{"formula": "interface between Sn (100) and In₂O₃ (110) (bixbyite structure)", "xc": "r2SCAN+rVV10", "remark": "this method failed a lab check: a work of adhesion's change between two substrates", "work of separation [J/m²]": 1.02, "work of adhesion (at most twice the metal's surface energy) [J/m²]": 1.02, "contact angle [degrees]": 44.5}